Computed values

Calculations on calcium monosilicide (Cmcm, #63) (no deviation from stoichiometry) with PBEsol + transition-state theory with r2SCAN vibrations (remark: the same calculation in r2SCAN missed its lab check on diffusion in compounds; a lower path may exist) yield a Arrhenius activation energy at 300 °C of the net-transport (not tracer) diffusivity of Ca (along b) of 2.78 eV, a log10 of the net-transport (not tracer) diffusivity of Ca in cm²/s at 100 °C (along b) of -38.2, a log10 of the net-transport (not tracer) diffusivity of Ca in cm²/s at 300 °C (along b) of -25.0 and a log10 of the net-transport (not tracer) diffusivity of Ca in cm²/s at 400 °C (along b) of -21.4.
With PBEsol + transition-state theory with r2SCAN vibrations, we obtain for calcium disilicide (R-3m, #166) (0.2 at.% Si-rich) (remark: the same calculation in r2SCAN missed its lab check on diffusion in compounds; a lower path may exist) a Arrhenius activation energy at 300 °C of the net-transport (not tracer) diffusivity of Ca (along c) of 4.93 eV, a log10 of the net-transport (not tracer) diffusivity of Ca in cm²/s at 100 °C (along c) of -65.0, a log10 of the net-transport (not tracer) diffusivity of Ca in cm²/s at 300 °C (along c) of -41.8 and a log10 of the net-transport (not tracer) diffusivity of Ca in cm²/s at 400 °C (along c) of -35.4.